{"formula": "polar o-phase (Pca21) Hf0.5Zr0.5O2 containing uncompensated O vacancies at a site concentration of 3.12%", "case": "(111) film, ε_xx = ε_yy = +2%, single SQS cell (Hf16Zr16O62)", "xc": "DFT (PBEsol)", "remark": "not checked against measurements", "unit-cell edge length a [Å]": 5.286, "lattice constant b [Å]": 5.080, "c lattice parameter [Å]": 5.068}
{"formula": "the aqueous cleavage of the Zn-O bond of Zn(OH)(H2O)2-OSn(OH)3 (a cluster model of an oxide of In, Ga, Zn or Sn, such as IGZO or ITO) by F⁻", "case": "3 further explicit waters, etchant at 1 mol/L, a path on which the metal first binds the new group", "xc": "r²SCAN-D4/SMD//B3LYP-D4", "remark": "this method missed its lab check; the change with temperature is unreliable; the metal has fewer neighbors than in many solids, so may react far more easily than its film; the metal may hold too few waters; ωB97M-V's barriers on metals are below measured ones; forms with a further bridge, which can be much lower, were left out", "log10 of the per-bond transition state theory rate in s⁻¹ at 80 °C in 1 M etchant": 7.5}
{"formula": "amorphous multicomponent oxide with In, Ga and Zn cations in a mole ratio of 4:1:1", "case": "Ga atom (neighbours O at 1.85, 1.86, 1.93 and 2.24 Å; H at 1.69 Å; nearest metal In at 3.08 Å; 1.69 Å from the defect) at an O vacancy holding one H (charge +1; as H on metal; the missing O was bonded to 2 In and 2 Ga; nearest metals Ga at 1.8 Å, Ga at 2.0 Å, In at 2.3 Å, In at 2.4 Å and Ga at 3.4 Å)", "xc": "HSE06 on r²SCAN geometries", "remark": "such values missed their lab check; a learned potential made the glass", "C_Q(⁷¹Ga) [MHz]": -22.6, "quadrupolar asymmetry parameter η_Q": 0.42}
{"formula": "intermediate in the aqueous oxidation of the Si-Ge bond of SiH2(OH)-Ge(SiH3)3 (a cluster model of SiGe) by peracetic acid", "case": "3 further explicit waters, etchant at 1 mol/L, multistep oxidation; at this point: adduct", "xc": "ωB97M-V/SMD//B3LYP-D4", "Si-Ge Wiberg bond order (bond to the leaving group)": 0.81, "charge of the central Si in Knizia's intrinsic atomic orbital scheme [e]": 1.01, "q_IAO(leaving Ge) [e]": -0.35}